{"formula": "the gas-phase dissociative electron attachment e⁻ + SiF2(NEtMe) → SiF2 + NEtMe⁻", "xc": "B2GP-PLYP-D3(BJ)//ωB97X-D3(BJ)", "remark": "not checked against measurements", "E_th (thermochemical, 0 K) [eV]": 1.51}
{"formula": "LaIr2B2C", "sg": "I4/mmm", "case": "r2SCAN structure", "xc": "HSE06 + Boltzmann transport with a constant mean free path", "remark": "not checked against measurements", "orbital contribution to the transverse MR ratio (3-axis avg., B·λ = 100 T·nm) [%]": 0.93, "orbital contribution to the transverse MR ratio (3-axis avg., B·λ = 1000 T·nm) [%]": 21, "orbital contribution to the longitudinal magnetoresistance at Bλ = 100 T nm, averaged over x, y and z [%]": 0.40, "orbital contribution to the longitudinal magnetoresistance at Bλ = 1000 T nm, averaged over x, y and z [%]": 9.3}
{"formula": "gas-phase reaction HfCp2(OiPr)2 → HfCp2H(OiPr) + Me2CO", "xc": "transition-state theory on PBE0-D3(BJ)", "remark": "not checked against measurements", "log10 of the high-pressure-limit rate constant in s⁻¹ at 200 °C": -10.1, "log10 of the high-pressure-limit rate constant in s⁻¹ at 300 °C": -6.0, "log10 of the high-pressure-limit rate constant in s⁻¹ at 400 °C": -3.1}
{"formula": "a-In-Ga-O (cation ratio In:Ga = 1:1)", "case": "O atom (bonded to 2 In and 2 Ga; 3.73 Å from the defect) at interstitial H (charge +1; as a hydroxyl; nearest metals In at 2.6 Å, In at 2.7 Å, In at 2.7 Å, In at 3.0 Å and Ga at 3.0 Å)", "xc": "r2SCAN", "remark": "not checked against measurements; a learned potential made the glass; includes a lasting rearrangement of the glass; without the cell's charged background, about 0.2 eV higher per unit of positive charge; with the core hole its sign may differ", "O 1s binding energy shift in the initial-state approximation, relative to the O mean in the pristine film [eV]": -0.33, "initial-state chemical shift of the O 1s XPS binding energy from the same atom's defect-free value [eV]": -0.13}